Simulation summary

Crystal, Case, Theory, Remark, Proportion of the band due to the named motion [%]
bare (0001)-oriented Ru, "band of the rock of CH3 bonded to N (mixed with the antisymmetric N-C stretch of CH3 bonded to N; the 2nd highest in wavenumber of 3 such; 6 modes per cell) at the reacting site after the step Ti(NMe2)4 → Ti(NMe2)3* + NMe2*, 1.0 nm² cell", r2SCAN+rVV10, the product may have lower forms, 70
surface-hydroxylated α-Al2O3(0001) with bridge-bonded OH at an areal density of 15.3 nm⁻², "band of the Al-O stretch of OH bonded to two Al (one mode per cell) at the reacting site after the step O-H* + RuCp2 → O-Ru(C5H5)* + CpH, 1.4 nm² cell", r2SCAN+rVV10, "the product may have lower forms; less sure, as it couples to atoms that were held", 57